Task: estimate the r2SCAN+rVV10 result for Sr₂Au₂Bi₃ (C2/m, monoclinic).
Answer: average Bader volume of Sr 20.1 Å3, average Bader volume of Au 30.1 Å3 and average Bader volume of Bi 33.3 Å3

Task: estimate the r2SCAN+rVV10 result for C₁₀H₁₃AgO₂S₂ (P1̄, triclinic).
Answer: O 2p orbital occupancy per atom 4.7, DOS-weighted average of E − E_VBM over occupied O 2p states -3.73 eV, S 3p orbital occupancy per atom 3.9 and DOS-weighted average of E − E_VBM over occupied S 3p states -3.53 eV

Q: What does r2SCAN+rVV10 give for Na2CeGeTe4 (P2/m)?
A: The electron effective mass for density of states calculations is 30 m₀, the effective density of states in the conduction band at 300 K is 4.1e+21 cm⁻³, the energy separation between the two lowest conduction bands is 0.00 eV, the effective mass (holes) is 0.81 m₀, the density of states effective mass of holes is 3.7 m₀ and the effective density of states in the valence band at 300 K is 1.8e+20 cm⁻³.

Q: What does r2SCAN give for Hf₂ZrPt₄Sb₄ (I4̄2m, tetragonal)?
A: The bulk modulus K is 126 GPa.

Q: What does r2SCAN give for SrAuGa₃ (I4mm, tetragonal)?
A: The reflectance dip wavelength is 410 nm and the minimum reflectance of the dip is 50 %.

In experiments on Co3Pt (hexagonal, P63/mmc), the saturation magnetisation is 1.4 T. In experiments on Co3Pt (phase not stated), the magnetic anisotropy constant is 2 MJ/m³ (298 K).
Q: What does r2SCAN + spin-orbit coupling give for Co₃Pt (C2/m, monoclinic)?
A: The magnetocrystalline anisotropy coefficient is 5.45 MJ/m³, the magnetic anisotropy ΔE is 0.55 meV per magnetic atom, the μ₀H_a is 9.4 T, the hardness parameter κ is 1.79, the theoretical maximum energy product is 427 kJ/m³ and the total spin magnetisation (μ₀M_spin) is 1.46 T.

Task: estimate the r2SCAN result for Ag2GaAl2 (R-3m).
Answer: cell volume per atom 16.6 Å³ per atom

Q: What does r2SCAN give for LaAuGa3 (I4mm)?
A: The bulk modulus K is 89 GPa.

Q: What does r2SCAN+U shifted to the HSE06 gap give for Li₂UPuBr₈ (P2/m, monoclinic)?
A: The calculated absorption onset relative to the band gap is 0.04 eV, the direct absorption edge (α = 10 μm⁻¹) is 1.69 eV, the optical absorption coefficient for vertical transitions at a wavelength of 589 nm is 0.0088 per μm and the ideal solar cell efficiency for a 0.5 μm thick absorber with direct absorption only is 6.2 %.

Task: estimate the r2SCAN result for Ba6Ag2O (P21/c).
Answer: enthalpy of formation -0.69 eV per atom

Task: estimate the r2SCAN result for Ir2ZnGe (P4/mmm).
Answer: ε_2 at 3 eV excluding the intraband (Drude) term 16 and ε_2 at 5 eV excluding the intraband (Drude) term 8.6

Q: What does r2SCAN give for Ba₂SbO₂Se₂ (I4/mmm, tetragonal)?
A: The average Bader volume of Ba is 24.5 Å3, the average Bader volume of Sb is 15.1 Å3, the average Bader volume of O is 14.5 Å3 and the average Bader volume of Se is 34.7 Å3.

Q: What does r2SCAN give for Sc₄Pt₂Zn₅ (P2/m, monoclinic)?
A: The Sc 3d orbital occupancy per atom is 2.0, the centroid of the occupied Sc 3d PDOS (E_F = 0) is -2.07 eV, the Pt 5d orbital occupancy per atom is 9.0, the centroid of the occupied Pt 5d PDOS (E_F = 0) is -3.93 eV, the Zn 3d orbital occupancy per atom is 10 and the centroid of the occupied Zn 3d PDOS (E_F = 0) is -7.32 eV.

Q: What does r2SCAN give for (NH₄)₂AlB₅O₁₀·4H₂O (C222₁, orthorhombic)?
A: The E above hull is 11 meV atom⁻¹, the cohesion energy is 4.77 eV per atom and the theoretical density is 1.72 g/cm3.

Q: What does r2SCAN give for TmMnGe (P6̄2m, hexagonal)?
A: The CIE L* is 75, the color coordinate a* is -2, the CIELAB b* is 4 and the CIELAB chroma C* is 5.

Q: What does r2SCAN give for ScCrIr2Sb2 (Pmn21)?
A: The electric field gradient (EFG) V_zz at scandium nuclei is 0.51 ×10²¹ V/m², the asymmetry parameter η of the Sc EFG tensor is 0.62, the Sc quadrupolar coupling magnitude is 2.71 MHz, the highest Sc NQR frequency is 0.558 MHz, the electric field gradient (EFG) V_zz at chromium nuclei is -0.32 ×10²¹ V/m² and the asymmetry parameter η of the Cr EFG tensor is 0.80.

Task: estimate the r2SCAN result for BaCa2Si6 (Immm).
Answer: reflectance dip wavelength 460 nm and minimum reflectance of the dip 39 %

Q: What does r2SCAN give for La5RhIn2 (Pbam)?
A: The electric field gradient (EFG) V_zz at rhodium nuclei is 19.4 ×10²¹ V/m², the asymmetry parameter η of the Rh EFG tensor is 0.31, the electric field gradient (EFG) V_zz at indium nuclei is 4.78 ×10²¹ V/m², the asymmetry parameter η of the In EFG tensor is 0.78, the In quadrupolar coupling magnitude is 89.2 MHz and the highest In NQR frequency is 14.1 MHz.

Q: What does r2SCAN+U give for Na2Cu2PoO6 (C2/m)?
A: The enthalpy of formation is -1.17 eV per atom.

Task: estimate the r2SCAN result for Y₂Rh (Pnma, orthorhombic).
Answer: volume-normalized absorption cross section of a small nanosphere in water (400–700 nm) 16 μm²/μm³ and volume-normalized absorption cross section of a small nanosphere in water (700–1350 nm) 6.3 μm²/μm³

Task: estimate the r2SCAN+rVV10 result for C₇H₇NO₂S (P2₁/c, monoclinic).
Answer: cell volume per atom 9.9 Å³ per atom

Q: What does r2SCAN give for RuRh₄Pt₄ (I4/mmm, tetragonal)?
A: The reflectivity for light of wavelength 450 nm is 75 %, the reflectivity for light of wavelength 550 nm is 79 %, the reflectivity for light of wavelength 633 nm is 79 % and the reflectivity for light of wavelength 650 nm is 79 %.

Q: What does r2SCAN give for NiRh2InC (P4/mmm)?
A: The avg. Im ε_inter for λ from 800 to 2500 nm is 29.

Q: What does r2SCAN give for NbNi2Pt6 (C2/m)?
A: The Ni-site μ_spin magnitude (incl. SOC) is 0.60 Bohr magnetons.

Task: estimate the r2SCAN+U result for BaCrO3 (C2221).
Answer: C44 68.9 GPa, C55 62.9 GPa and C66 77.8 GPa

Task: estimate the r2SCAN result for Sc₂RhPt (Fm3̄m, cubic).
Answer: ε_2 at 3 eV excluding the intraband (Drude) term 5.9 and ε_2 at 5 eV excluding the intraband (Drude) term 14

Q: What does r2SCAN give for La₂RhIr₃Sb₄ (P4̄m2, tetragonal)?
A: The net spin moment is 0.00 μB per atom.

Task: estimate the r2SCAN result for Sr3Au2Al4 (C2/m).
Answer: volume-normalized absorption cross section of a small nanosphere in water (400–700 nm) 37 μm²/μm³ and volume-normalized absorption cross section of a small nanosphere in water (700–1350 nm) 5.4 μm²/μm³

Q: What does r2SCAN give for Sc₈PtSn₂ (C2/m, monoclinic)?
A: The calculated fundamental gap including spin–orbit effects is 0.00 eV.

Q: What does r2SCAN give for RbKCeF6 (P-31c)?
A: The Ce 4f orbital occupancy per atom is 0.8, the DOS-weighted average of E − E_VBM over occupied Ce 4f states is -0.62 eV, the F 2p orbital occupancy per atom is 5.5 and the DOS-weighted average of E − E_VBM over occupied F 2p states is -0.76 eV.

Task: estimate the r2SCAN+rVV10 result for TaC₂H₆TeCl₅ (Cmc2₁, orthorhombic).
Answer: average Bader volume of Ta 11.4 Å3, average Bader volume of C 12.1 Å3, average Bader volume of H 6.4 Å3, average Bader volume of Te 33.0 Å3 and average Bader volume of Cl 30.5 Å3

Q: What does r2SCAN give for the 99Ru Mössbauer effect in La₃Ru₂ (R3̄c, rhombohedral)?
A: The Ru Mössbauer isomer shift with respect to ruthenium metal is 0.05 mm/s, the electric quadrupole interaction parameter eQV_zz for ruthenium is -0.46 mm/s, the electric field gradient (EFG) V_zz at ruthenium nuclei is -5.97 ×10²¹ V/m² and the asymmetry parameter η of the Ru EFG tensor is 0.00.